Computed values

## beta-AlGaO3
r2SCAN+rVV10 results
enthalpy of formation: -2.73 eV per atom